When Mg$_{3}$La$_{3}$NiPd$_{2}$ (P-62m) (-1% isotropic strain within the (10-10) plane) is calculated with DFT-r2SCAN, the electronic DOS in a window of about ±0.2 eV centered on the Fermi energy is 0.727 states/eV per atom, the strain energy per atom is 1.150 meV per atom and the half-trace of the in-plane stress tensor (compression negative) is -0.792 GPa.